Computed values

We ran PBEsol ΔSCF on r2SCAN+rVV10 geometries on a surface Zr atom (bonded to 7 O; 1.6 Å below the adsorbate-free surface's top heavy atom) beside reacted H2S (split into SH (on Zr) and H (on O)) on hydroxylated monoclinic ZrO₂ (-111) facet with 4.5 μ-OH groups per nm² (coverage 0.75 per nm²) (remark: its lab check passed, but had no case like this; other products may be lower; less sure for a transition metal in a compound) and found that its XPS chemical shift of Zr 3d5/2 from the substrate component is -0.19 eV.